Calculated properties

At the r2SCAN+rVV10 level, C17H14ClNO [P21] shows an electron effective mass of 7.10 m_e.